DFT results

ωB97M-V/SMD//B3LYP-D4 with no outer waters run on [Cu(HO2)(H2O)5]²⁺ dissolved in water, octahedral, triplet, ligand bound by 1 OH, protonated at coordinated O; ligand, in any protonation state: peroxide (remark: a ligand is largely a radical, so the oxidation state is only formal) finished: Cu IAO atomic charge = 1.48 e, net charge on the HO2 ligand from IAO population analysis = 0.03 e, IAO group charge averaged over the water ligands = 0.10 e, highest IAO charge on any H atom = 0.449 e, net spin population (α − β) on Cu = 0.80